DFT results

crystal & symmetry & case & method & ε(0/-1) − Ev [eV] & pressure dependence of the (0/-1) level above EV, d(ET − EV)/dP [meV/GPa] & linear pressure coefficient of E_CBM − ε(0/-1) [meV/GPa] \\
\hline
C & Fd-3m, #227 & substitutional copper, charge-state-specific ground-state geometry & DD-r²SCAN & 2.88 & 2 & 3 \\